Computed values

## NdCo2In [Pmma, orthorhombic]
r2SCAN meta-GGA results
D$_{calc}$: 8.09 g/cc

## La2GeAs [Cmcm]
r2SCAN+rVV10 results
smallest germanium–germanium separation d$_{min}$: 2.75 Å
distance between the nearest lanthanum and arsenic atoms: 2.95 Å